Computed values

GaIn2BP4 in Pm, #6
functional: PBE
computed band gap: 0.21 eV

indium nitride
functional: PBE0
computed band gap: 1.06 eV
experimental value: band gap = 0.7 eV (wurtzite, 298 K, approximate)

ordered Hf0.125Ti0.875Si in Pm, #6
functional: WC
computed band gap: 0.00 eV

MnSi in P63/mmc, started as NiAs type
functional: r²SCAN
computed band gap: 0.00 eV
experimental value: MnSi (P213): band gap = 0 eV (a metal, no gap)